Task: estimate the r²SCAN result for rhombohedral Li4Tb3BiSe8 (space group R-3m, No. 166).
Answer: closest Li–Se contact distance 2.82 Å, closest Tb–Se contact distance 2.87 Å and closest Bi–Se contact distance 2.92 Å

Q: What does r²SCAN+rVV10 give for LiTl2TbCl6 (space group P21/c)?
A: The closest Li–Cl contact distance is 2.55 Å, the closest Tb–Cl contact distance is 2.63 Å and the closest Tl–Cl contact distance is 3.21 Å.

Q: What does r²SCAN give for Ca2GdTaO6 (space group Pc)?
A: The closest Ta–O contact distance is 1.97 Å, the closest Ca–O contact distance is 2.25 Å and the closest Gd–O contact distance is 2.26 Å.

Q: What does r²SCAN give for Sr8AgZn2 (space group C2/m)?
A: The closest Sr–Zn contact distance is 3.25 Å and the closest Sr–Ag contact distance is 3.41 Å.

Task: estimate the r²SCAN result for orthorhombic Fe2Pd7 (space group Fmmm, No. 69).
Answer: closest Fe–Pd contact distance 2.62 Å and minimum Pd–Pd interatomic distance 2.68 Å

Task: estimate the r²SCAN result for tetragonal Mg4CuZn (space group I422, No. 97).
Answer: closest Cu–Zn contact distance 2.58 Å and closest Mg–Cu contact distance 2.77 Å

Q: What does r²SCAN+rVV10 give for cubic Ba4As3 (space group I-43d, No. 220)?
A: The closest Ba–As contact distance is 3.30 Å.

Task: estimate the r²SCAN result for BaRhPt2In4 (space group R-3m).
Answer: closest Pt–In contact distance 2.76 Å, closest Rh–In contact distance 2.80 Å and closest Ba–In contact distance 3.52 Å

Task: estimate the r²SCAN result for tetragonal AcAgF4 (space group P4/mmm, No. 123).
Answer: closest Ac–F contact distance 2.51 Å and closest Ag–F contact distance 2.58 Å

Task: estimate the r²SCAN+rVV10 result for tetragonal La4InSb2 (space group I-42d, No. 122).
Answer: closest La–In contact distance 3.23 Å and closest La–Sb contact distance 3.23 Å

Q: What does r²SCAN give for rhombohedral Li4Mn3TaS8 (space group R-3m, No. 166)?
A: The closest Ta–S contact distance is 2.46 Å, the closest Mn–S contact distance is 2.47 Å and the closest Li–S contact distance is 2.58 Å.

Task: estimate the r²SCAN+rVV10 result for monoclinic LiCuCl4 (space group P21/c, No. 14).
Answer: closest Cu–Cl contact distance 2.18 Å and closest Li–Cl contact distance 2.52 Å

Q: What does r²SCAN give for tetragonal LaPtAsO (space group P4/nmm, No. 129)?
A: The closest La–O contact distance is 2.42 Å and the closest Pt–As contact distance is 2.50 Å.

Task: estimate the r²SCAN+U result for SrCa2CuF8 (space group P-1).
Answer: closest Cu–F contact distance 1.89 Å, closest Ca–F contact distance 2.24 Å and closest Sr–F contact distance 2.38 Å

Task: estimate the r²SCAN result for orthorhombic CaPd5Ga7 (space group Imm2, No. 44).
Answer: minimum Ga–Ga interatomic distance 2.48 Å, closest Pd–Ga contact distance 2.50 Å and closest Ca–Ga contact distance 2.96 Å

Task: estimate the r²SCAN result for ZrNbTc2 (space group P4/mmm).
Answer: closest Nb–Tc contact distance 2.75 Å and closest Zr–Tc contact distance 2.84 Å

Q: What does r²SCAN+rVV10 give for triclinic C18H18GeSn (space group P-1, No. 2)?
A: The closest C–H contact distance is 1.08 Å, the minimum C–C interatomic distance is 1.39 Å, the closest Ge–H contact distance is 1.52 Å and the closest Sn–C contact distance is 2.14 Å.

Task: estimate the r²SCAN+rVV10 result for triclinic Bi6CdS8I4 (space group P-1, No. 2).
Answer: closest Bi–S contact distance 2.65 Å, closest Cd–S contact distance 2.73 Å and closest Bi–I contact distance 3.13 Å

Q: What does r²SCAN give for orthorhombic Li7Sr2CuN4 (space group Imm2, No. 44)?
A: The closest Cu–N contact distance is 1.85 Å, the closest Li–N contact distance is 1.86 Å and the closest Sr–N contact distance is 2.62 Å.

Q: What does r²SCAN+U+rVV10 give for monoclinic Ra2VCl6 (space group P21/c, No. 14)?
A: The closest V–Cl contact distance is 2.46 Å and the closest Ra–Cl contact distance is 3.25 Å.

Q: What does r²SCAN give for Zr2Mn7 (space group Cm)?
A: The minimum Mn–Mn interatomic distance is 2.41 Å and the closest Zr–Mn contact distance is 2.88 Å.

Task: estimate the r²SCAN result for tetragonal Y2AuZn7 (space group P-4m2, No. 115).
Answer: minimum Zn–Zn interatomic distance 2.39 Å, closest Au–Zn contact distance 2.56 Å and closest Y–Zn contact distance 3.15 Å

Task: estimate the r²SCAN result for hexagonal ZrReSi (space group P-62m, No. 189).
Answer: closest Re–Si contact distance 2.46 Å and closest Zr–Si contact distance 2.73 Å

Task: estimate the r²SCAN result for tetragonal Mg6PdAu (space group I4/mmm, No. 139).
Answer: closest Mg–Au contact distance 2.78 Å, closest Mg–Pd contact distance 2.78 Å and minimum Mg–Mg interatomic distance 2.96 Å

Q: What does r²SCAN give for tetragonal Y5MgRh4 (space group P4/mmm, No. 123)?
A: The closest Y–Rh contact distance is 2.92 Å and the closest Y–Mg contact distance is 3.35 Å.

Task: estimate the r²SCAN result for Hf3Zr7Ga3Sb3 (space group P-62m).
Answer: minimum Zr–Zr interatomic distance 2.76 Å, closest Zr–Ga contact distance 2.82 Å and closest Hf–Sb contact distance 2.86 Å

Task: estimate the r²SCAN result for orthorhombic YNi2In5 (space group Immm, No. 71).
Answer: closest Ni–In contact distance 2.54 Å and closest Y–Ni contact distance 3.31 Å

Task: estimate the r²SCAN result for tetragonal Ta4Nb4Tc (space group I4/mmm, No. 139).
Answer: closest Ta–Tc contact distance 2.77 Å and minimum Nb–Nb interatomic distance 2.82 Å

Task: estimate the r²SCAN result for monoclinic Ba2AgZn6Ga (space group C2/m, No. 12).
Answer: minimum Zn–Zn interatomic distance 2.57 Å, closest Zn–Ga contact distance 2.58 Å, closest Ag–Zn contact distance 2.66 Å and closest Ba–Zn contact distance 3.39 Å

Q: What does r²SCAN give for ScMnSi (space group P4/nmm)?
A: The closest Mn–Si contact distance is 2.51 Å and the closest Sc–Si contact distance is 2.81 Å.

Q: What does r²SCAN+rVV10 give for Y6RuI10 (space group P-1)?
A: The closest Y–Ru contact distance is 2.52 Å and the closest Y–I contact distance is 2.98 Å.

Task: estimate the r²SCAN result for CoNi2Pt6 (space group Fmmm).
Answer: closest Ni–Pt contact distance 2.60 Å and closest Co–Pt contact distance 2.61 Å